First-principles data

Cs2AgBiCl6 in P4/mmm was studied in HSEsol, where its calculated bandgap equals 0.38 eV. Experiment gives Cs2AgBiCl6 (double perovskite, Fm-3m) a band gap of 2.77 eV.
cesium niobium fluoride (CsNbF$_6$) in Cmcm was studied in GGA-PBE, where its calculated bandgap equals 5.65 eV.
zinc molybdenum oxide (ZnMoO$_4$) in P3$_1$21 was studied in HSE, where its calculated bandgap equals 5.59 eV. In experiments on ZnMoO4 (wolframite, P2/c), the band gap is 3.22 eV.
zinc indium tin nitride (ZnInSnN$_3$) in C222 was studied in HSE06 with spin-orbit coupling, where its calculated bandgap equals 0.89 eV.
thallium tin iridium sulfide (TlSn$_2$IrS$_6$) in C2/m (start: r²SCAN) was studied in GW (G0W0 from r2SCAN), where its calculated bandgap equals 1.90 eV.
LaYSi4 in I-4m2 was studied in r²SCAN, where its calculated bandgap equals 0.00 eV.
Within HSE, AgInOCl$_2$ in Pmmn is found to have a calculated bandgap of 0.95 eV.
potassium beryllium phosphide (K$_2$BeP$_2$) in Cmc2$_1$ was studied in HSE, where its calculated bandgap equals 2.09 eV.
hafnium oxide (HfO$_2$) in P2$_1$2$_1$2 was studied in r²SCAN, where its calculated bandgap equals 4.73 eV. As measured, HfO2 (monoclinic, P21/c) has a band gap of 5.7 eV.
Within r2SCANh, copper chromium oxide (CuCrO$_4$) in Cmcm is found to have a calculated bandgap of 2.18 eV.
the Co-Ir compound CoIr$_3$ in Pm$\bar{3}$m was studied in r²SCAN, where its calculated bandgap equals 0.00 eV.
BaB2O4 in P212121 was studied in DD-r2SCANH with spin-orbit coupling, where its calculated bandgap equals 8.88 eV. In experiments on BaB2O4 (R3c), the band gap is 6.2 eV (direct).
Within HSE, cubic Cs$_3$AlF$_6$ is found to have a calculated bandgap of 8.59 eV.
Li$_8$O(BO$_3$)$_2$ in P$\bar{1}$ was studied in HSE, where its calculated bandgap equals 6.42 eV.
EuO$_2$H in R$\bar{3}$m was studied in GGA-PBE, where its calculated bandgap equals 0.00 eV.
strontium scandium rhenium oxide (Sr$_2$ScReO$_6$) in I4/m was studied in HSE, where its calculated bandgap equals 0.27 eV.
Within r2SCAN+rVV10, Dy$_2$O$_2$Te in I4/mmm (remark: 4f levels left out) is found to have a calculated bandgap of 1.44 eV.
Within HSE, rubidium niobium oxide (RbNbO$_3$) in P4mm is found to have a calculated bandgap of 3.06 eV.
Within HSE, KCu3O2 in P-3m1 is found to have a calculated bandgap of 2.73 eV.
cesium tin fluoride (Cs$_2$SnF$_6$) in P$\bar{3}$m1 was studied in HSEsol, where its calculated bandgap equals 8.14 eV.
Within HSEsol, potassium tungsten sulfide (K$_2$WS$_4$) in Pnma is found to have a calculated bandgap of 2.57 eV.
Within r²SCAN, magnesium aluminum zirconium nitride (MgAl$_2$ZrN$_4$) in I$\bar{4}$ is found to have a calculated bandgap of 3.71 eV.
Within HSE, Pt3BrCl5 in Cm is found to have a calculated bandgap of 2.17 eV.
copper bromide (CuBr) in I4/m was studied in HSE, where its calculated bandgap equals 3.22 eV. Experiment gives CuBr (zincblende, F-43m) a band gap of 3.0 eV (direct, approximate).
potassium tetrachloroplatinate in P4/mmm, No. 123 was studied in GGA-PBE, where its calculated bandgap equals 1.84 eV.
Within r2SCAN+rVV10, TlSbSe$_2$ in Pm is found to have a calculated bandgap of 0.64 eV. Measurements on TlSbSe2 (monoclinic, P21) find a band gap of 0.82 eV (single crystal).
BaBeSi$_2$O$_6$ in P2$_1$ was studied in HSE, where its calculated bandgap equals 7.21 eV.
rock-salt NpSe was studied in r2SCAN+rVV10, where its calculated bandgap equals 0.00 eV.
MoNCl3 in P-1 was studied in HSE, where its calculated bandgap equals 2.72 eV.
Within HSE, Ba(XeF$_2$)$_5$(AsF$_6$)$_2$ in Fmmm is found to have a calculated bandgap of 4.94 eV.
the Hf-Os-Pt-In compound Hf$_3$OsPt$_4$In$_2$ in P4/mmm was studied in r²SCAN, where its calculated bandgap equals 0.00 eV.
CuCdPS$_4$ in P$\bar{4}$2c was studied in HSE, where its calculated bandgap equals 3.05 eV.